* PbGaIBr<sub>4</sub> [C2/m]: r2SCAN+rVV10 n(Pb 6s) per atom summed over filled states 2.0, centroid of the occupied Pb 6s PDOS (E<sub>VBM</sub> = 0) -6.64 eV, n(Pb 6p) per atom summed over filled states 1.5, n(Ga 4s) per atom summed over filled states 0.9, centroid of the occupied Ga 4s PDOS (E<sub>VBM</sub> = 0) -7.32 eV, n(Ga 4p) per atom summed over filled states 1.6
* Y<sub>6</sub>AsTe<sub>2</sub>Se<sub>3</sub> [C2/m]: r2SCAN+rVV10 D(E<sub>F</sub>) with spin-orbit interaction 0.38 per eV per atom
* K<sub>2</sub>MnInBr<sub>6</sub> (potassium manganese indium bromide) [P-1]: r2SCAN+U+rVV10 Bader volume averaged over K sites 21.7 Å3, Bader volume averaged over Mn sites 13.0 Å3, Bader volume averaged over In sites 22.3 Å3, Bader volume averaged over Br sites 38.6 Å3
* RbYHgI6 [P312]: r2SCAN+rVV10 E<sub>f</sub> -1.16 eV/atom